| Formula | Space group | Functional | ΔE(VB1–VB2) [eV] |
|---|---|---|---|
| TmLiCs₂Br₆ | Fm3̄m | r²SCAN+rVV10 | 0.00 |
| C₁₀H₁₂N₂O₄Zn | P2/c | r²SCAN+rVV10 | 0.00 |
| PbBa₄O₅ | I4 | r2SCAN meta-GGA | 0.62 |
| GaBa₂SbS₅ | Pnma | r²SCAN+rVV10 | 0.00 |